DFT results

Ge2 Si2 Ta1 W1 (space group No. 99) / DFT-PBE / energy of formation: -0.19 eV per atom
intermetallic TiZnGa₂ (space group No. 123), +1.5% uniaxial strain along [001] / DFT-r2SCAN / computed band gap: 0.00 eV
C1 N3 Nb4 (space group No. 156), -1.5% biaxial strain in the (0001) plane / DFT-r2SCAN / density of states within about 0.2 eV of the Fermi level: 0.312 states/eV per atom / energy relative to the unstrained cell: 6.128 meV/atom / mean in-plane stress, positive in tension: -4.844 GPa
C3 Pb1 Si3 Sn1 (space group No. 156), +1.5% shear strain between [1-100] and [0001] / rVV10 / mean distance to the nearest neighbour: 2.081 Å / shortest distance from C to its first shell of neighbours: 1.914 Å / longest distance from C to its first shell of neighbours: 1.934 Å
C1 Hf7 N6 (space group No. 166), +1% biaxial strain in the (0001) plane / DFT-PBEsol / density of states within about 0.4 eV of the Fermi level: 0.283 states/eV per atom / energy relative to the unstrained cell: 3.441 meV/atom / mean in-plane stress, positive in tension: 4.845 GPa
rock-salt VN (space group Fm-3m) / AM05 / computed band gap: 0.00 eV [expt.: band gap = 0 eV (NaCl type, a metal, no gap)]
titanium tantalum niobium nitride (Ti₂TaNbN₄) (space group No. 160), -0.8% biaxial strain in the (0001) plane / DFT-r2SCAN / volume: 10.1 Å³ per atom
YSeH (space group P-6m2), +2.4% uniaxial strain along [11-20] / r2SCAN+rVV10 / energy relative to the unstrained cell: 4.584 meV/atom / uniaxial stress, positive in tension: 3.710 GPa
barium bismuth antimonide (Ba₄BiSb) (space group No. 107), -1% biaxial strain in the (001) plane / DFT-r2SCAN / volume: 43.8 Å³ per atom
Al2 N1 P1 (space group No. 160), -1.5% uniaxial strain along [0001] / DFT-PBE / lattice constant a: 3.493 Å / lattice constant c: 17.21 Å / density: 2.710 g/cm³ / mean distance to the nearest neighbour: 2.032 Å / shortest distance from Al to its first shell of neighbours: 1.897 Å / longest distance from Al to its first shell of neighbours: 2.078 Å
WC-type CrC (space group P-6m2) / DFT-PBEsol (remark: without LO-TO splitting) / top optical phonon: 631 cm⁻¹
Ge1 Si1 (space group No. 194) / DFT-r2SCAN / density of states within about 0.2 eV of the Fermi level: 0.320 states/eV per atom / mean Fermi velocity: 12.42 10⁵ m/s
intermetallic W₄Mo₃ (space group No. 69), -0.5% biaxial strain in the (001) plane / EAM (force field) / volume: 15.8 Å³ per atom
lanthanum gallium yttrium oxide (La₂GaYO₆) (space group No. 148) / MACE-MPA-0 (machine-learned potential) / energy of formation: -3.18 eV per atom
vanadium niobium tungsten carbide (VNb₂WC₄) (space group No. 25) / MACE-MPA-0 (machine-learned potential) / energy of formation: -0.17 eV per atom
Se (space group P3121), +2% uniaxial strain along [11-20], other dimensions held / PET-OMAD-S+D3(BJ) (machine-learned potential) / energy relative to the unstrained cell: 1.939 meV/atom / uniaxial stress, positive in tension: 1.371 GPa
Cu3In2GaSe6 (space group P-4m2) / SevenNet-0 (machine-learned potential) (remark: without LO-TO splitting) / top optical phonon: 228 cm⁻¹
magnesium zinc chloride (MgZnCl₄) (space group No. 12) / MACE-MPA-0+D3(BJ) (machine-learned potential) / energy of formation: -1.69 eV per atom
intermetallic LiRh (space group No. 187) / DFT-PBEsol (remark: without LO-TO splitting) / top optical phonon: 434 cm⁻¹
Ge1 Si3 V2 (space group No. 5) / MS2 / density of states within about 0.2 eV of the Fermi level: 0.466 states/eV per atom
strontium calcium titanium oxide (SrCaTi₂O₆) (space group No. 63), -1% biaxial strain in the (001) plane / DFT-PBE / volume: 11.7 Å³ per atom
B1 In1 N2 (space group No. 187) / rev-vdW-DF2 / volume: 15.2 Å³ per atom
magnesium cadmium oxide (Mg₅CdO₆) (space group No. 8), on the lattice of Mg5ZnO6 / r2SCAN+D3(BJ)-ATM / computed smallest direct gap: 3.118 eV
gold copper indium antimonide (Au₂Cu₂InSb) (space group No. 107) / MACE-MPA-0 (machine-learned potential) / energy of formation: -0.06 eV per atom